Calculated properties

formula, case, functional, remark, isotropic ⁶⁷Zn hyperfine coupling constant [MHz], principal ⁶⁷Zn hyperfine coupling constant of smallest magnitude [MHz], intermediate-magnitude principal value of the ⁶⁷Zn hyperfine tensor [MHz], largest-magnitude principal component of the zinc-67 hyperfine interaction [MHz]
amorphous InGaZnO4 (cooled at 3 K/ps), "Zn atom (neighbours O at 1.88, 1.91, 1.92 and 2.07 Å; nearest metal Zn at 2.89 Å; 2.64 Å from the defect) at an O vacancy (charge +1; the missing O was bonded to 1 In, 1 Ga and 2 Zn; nearest metals In at 1.7 Å, Ga at 2.0 Å, Zn at 2.3 Å, Zn at 2.6 Å and Ga at 3.5 Å)", LAK on r2SCAN geometries, not checked against measurements; a learned potential made the glass; the isotropic part lacks core polarization; this form is never the stable one in HSE06, -8.0, -7.0, -7.6, -9.4